compound	symmetry	functional	result	experiment
Li3Ba2USe6	C2/m	r2SCAN+rVV10	electron effective mass along a direction 2° from [100] 5.8 mₑ; me*[010] 9.5 mₑ; conduction-band effective mass at 2° from the normal to the (001) plane 46 mₑ	-
Hf3MnFe2	P4/mmm	r2SCAN + SOC	orbital moment μL of Mn for spins parallel to the c axis -0.037 μ_B; orbital moment μL of Fe for spins parallel to the c axis 0.015 μ_B; m_orb(Mn) for M ∥ a -0.031 μ_B; m_orb(Fe) for M ∥ a 0.005 μ_B	-
Rb3Y2InS6	C2/m	r2SCAN+rVV10	n(S 3p) per atom summed over filled states 4.9; occupied S 3p band center relative to the valence band maximum -1.31 eV	-
Ag8GaAl2	C2/m	r²SCAN	principal EFG component Vzz at the Ga site -1.59 ×10²¹ V/m²; (Vxx − Vyy)/Vzz at the Ga site 0.57; modulus of the gallium nuclear quadrupole coupling e²Qq/h 6.58 MHz; highest Ga NQR frequency 3.46 MHz; principal EFG component Vzz at the Al site -0.62 ×10²¹ V/m²; (Vxx − Vyy)/Vzz at the Al site 0.23	-
La3Fe2Ga9	Immm	r²SCAN	n(La 5d) per atom summed over filled states 2.3; occupied La 5d band center relative to the Fermi level -2.44 eV; n(La 4f) per atom summed over filled states 0.2; occupied La 4f band center relative to the Fermi level -1.67 eV; n(Fe 3d) per atom summed over filled states 6.7; occupied Fe 3d band center relative to the Fermi level -2.44 eV	-
C12H10N2PtS2	C2/c	r2SCAN+rVV10	electron effective mass at 5° from the normal to the bc plane 3.2 mₑ; me*[010] 5.9 mₑ; electron m* at 5° relative to the c axis 31 mₑ	-
Zn4P6N12Se	I-43m	HSE06	calculated lowest direct bandgap 5.93 eV; calculated Eg^SOC 5.86 eV	-
K3Bi3SnO8	R-3m	r2SCAN shifted to the HSE06 gap	static index of refraction (electronic only) 2.11; high-frequency dielectric constant 4.47; real refractive index (589 nm) 2.21; Δn(λ → ∞) 0.203; Δn at 589 nm 0.227; photon energy hν at the 1 per micron onset of direct absorption 3.39 eV	-
Tl3NbS4	P-1	r2SCAN+rVV10	calculated energy gap 2.4 eV	Tl3NbS4 (I-43m): band gap 2.58 eV
BaCaCdSb2	Cmc21	r2SCAN+rVV10	density of states effective mass for electrons 0.46 mₑ; effective DOS Nc (T = 300 K) 7.9e+18 cm^-3; CB1–CB2 separation 0.98 eV; hole effective mass 0.32 mₑ; hole density-of-states effective mass 0.39 mₑ; effective density of states in the valence band at 300 K 6.1e+18 cm^-3	-
grumiplucite (Bi2HgS4)	-	r2SCAN+rVV10	occupied S 3p band center relative to the valence band maximum -2.22 eV	-
CdC10N2H8I2	Cmmm	r2SCAN+rVV10	hole eff. mass (c direction) 0.30 mₑ; mh* along b 11 mₑ; hole eff. mass (a direction) 19 mₑ	-